DFT results

Within LDA, tetragonal Cu₂InAlSe₄ in I4̄ (+0.75% biaxial strain in the (001) plane) is found to have an energy relative to the unstrained cell of 0.518 meV/atom and a mean in-plane stress, positive in tension of 0.560 GPa.
Within BEEF-vdW, cubic Sr₆AlFeO₂ in Fm3̄m (-1.5% uniaxial strain along [111]) (remark: doubtful) is found to have an energy relative to the unstrained cell of 1.354 meV/atom and a uniaxial stress, positive in tension of -1.025 GPa.
Within r²SCAN, orthorhombic Cu₂HgZrSe₂Te₂ in Fmm2 (+1% biaxial strain in the (100) plane) is found to have an energy relative to the unstrained cell of 1.368 meV/atom and a mean in-plane stress, positive in tension of 0.803 GPa.
Within vdW-DF-cx, trigonal Cs₂ZrCl₆ in P3̄m1 (+1.5% uniaxial strain along [1-100]) is found to have an energy relative to the unstrained cell of 0.401 meV/atom and a uniaxial stress, positive in tension of 0.402 GPa.
Within r²SCAN, rhombohedral GaAl₃P₂Bi₂ in R3m (+1.5% biaxial strain in the (0001) plane) is found to have an energy relative to the unstrained cell of 4.574 meV/atom and a mean in-plane stress, positive in tension of 1.839 GPa.
CuPt-ordered GaAlAs₂ (+1.5% biaxial strain in the (0001) plane, other dimensions held) was studied in GFN1-xTB (tight binding), where its energy relative to the unstrained cell equals 4.441 meV/atom and its mean in-plane stress, positive in tension equals 1.984 GPa.
Within EAM (force field), B19 TiPt in Pmma (+2% biaxial strain in the (001) plane) is found to have an energy relative to the unstrained cell of 7.782 meV/atom and a mean in-plane stress, positive in tension of 3.747 GPa.
tetragonal GaAl₄N₅ in I4/m (+1.5% uniaxial strain along [001], other dimensions held) was studied in GGA-PBEsol, where its energy relative to the unstrained cell equals 2.324 meV/atom and its uniaxial stress, positive in tension equals 5.892 GPa.
rhombohedral B₄PAs₂Sb in R3m (+1% biaxial strain in the (11-20) plane, other dimensions held) was studied in GGA-PBEsol, where its energy relative to the unstrained cell equals 3.071 meV/atom and its mean in-plane stress, positive in tension equals 3.421 GPa.
Within MACE-MPA-0+D3(BJ) (machine-learned potential), rhombohedral In₃Ga₄P₆As in R3m (+1.5% biaxial strain in the (0001) plane) is found to have an energy relative to the unstrained cell of 4.645 meV/atom and a mean in-plane stress, positive in tension of 2.111 GPa.
wurtzite AlN (-1.5% biaxial strain in the (11-20) plane) was studied in PET-OMAD-S (machine-learned potential), where its energy relative to the unstrained cell equals 5.863 meV/atom and its mean in-plane stress, positive in tension equals -5.844 GPa.
Se2S in C2 (+1% biaxial strain in the (010) plane) was studied in rVV10 (remark: doubtful: it relaxed to a cell whose proportions differ from the given one's by over 8%), where its energy relative to the unstrained cell equals 0.971 meV/atom and its mean in-plane stress, positive in tension equals 0.601 GPa.